Computed values

r2SCAN predicts that Sc2ZrSnC (P4/mmm) has a Fermi-level density of states g(EF) in the presence of SOC of 0.52 per eV per atom.
r2SCAN predicts that CaRh2Sn2 (I4/mmm) has a Fermi-level density of states g(EF) in the presence of SOC of 0.34 per eV per atom.
r2SCAN gives ScHfTa2C4 (P2/m) a Fermi-level density of states g(EF) in the presence of SOC of 0.19 per eV per atom and a cohesive energy including spin-orbit coupling of 7.84 eV atom⁻¹.
r2SCAN gives Ba3Ir2O7 (I4/mmm) a Fermi-level density of states g(EF) in the presence of SOC of 0.45 per eV per atom.
r2SCAN gives TaPd6Ga (P4/mmm) a Fermi-level density of states g(EF) in the presence of SOC of 0.14 per eV per atom.
r2SCAN gives LiBa3PtO6 (R-3c) a Fermi-level density of states g(EF) in the presence of SOC of 0.49 per eV per atom.
r2SCAN gives Ca8Mg2Au (C2/m) a Fermi-level density of states g(EF) in the presence of SOC of 1.06 per eV per atom.
r2SCAN+rVV10 gives AgAu2GeTe4 (I-42m) a Fermi-level density of states g(EF) in the presence of SOC of 0.50 per eV per atom.
r2SCAN predicts that Sc5HfZn4 (P4/mmm) has a Fermi-level density of states g(EF) in the presence of SOC of 0.82 per eV per atom and a cohesive energy including spin-orbit coupling of 3.50 eV atom⁻¹.
r2SCAN predicts that HfZr3S6 (C2/m) has a Fermi-level density of states g(EF) in the presence of SOC of 0.45 per eV per atom and a cohesive energy including spin-orbit coupling of 5.88 eV atom⁻¹.
r2SCAN gives Hf4Rh5In (P4/mmm) a Fermi-level density of states g(EF) in the presence of SOC of 0.64 per eV per atom.
r2SCAN gives HfMn3Pd12 (P4/mmm) a Fermi-level density of states g(EF) in the presence of SOC of 0.64 per eV per atom.
r2SCAN gives SrGaSn3 (C2/m) a Fermi-level density of states g(EF) in the presence of SOC of 0.38 per eV per atom.
r2SCAN gives Zr3Pt12Ga (P4/mmm) a Fermi-level density of states g(EF) in the presence of SOC of 0.29 per eV per atom.
r2SCAN gives Ca3Pd7Bi4 (C2/m) a Fermi-level density of states g(EF) in the presence of SOC of 0.39 per eV per atom.
r2SCAN+rVV10 gives Ba3La4Te8 (C2/m) a Fermi-level density of states g(EF) in the presence of SOC of 0.36 per eV per atom.
r2SCAN gives Ti3Au4 (I4/mmm) a Fermi-level density of states g(EF) in the presence of SOC of 0.51 per eV per atom.
r2SCAN predicts that Hf2RhCu (P4/mmm) has a Fermi-level density of states g(EF) in the presence of SOC of 0.97 per eV per atom and a cohesive energy including spin-orbit coupling of 5.80 eV atom⁻¹.
r2SCAN gives Cu2Sn (P4/nmm) a Fermi-level density of states g(EF) in the presence of SOC of 0.32 per eV per atom.
r2SCAN+rVV10 gives UNBr (R-3m) a Fermi-level density of states g(EF) in the presence of SOC of 0.79 per eV per atom.
r2SCAN gives Hf2CoRh (P4/mmm) a Fermi-level density of states g(EF) in the presence of SOC of 0.54 per eV per atom and a cohesive energy including spin-orbit coupling of 6.13 eV atom⁻¹.
r2SCAN gives Ti6AlSb (Amm2) a Fermi-level density of states g(EF) in the presence of SOC of 0.50 per eV per atom.
r2SCAN predicts that Zr2Si2TeS (P4mm) has a Fermi-level density of states g(EF) in the presence of SOC of 0.12 per eV per atom.
r2SCAN+rVV10 predicts that La4PTe3 (Cmmm) has a Fermi-level density of states g(EF) in the presence of SOC of 0.48 per eV per atom.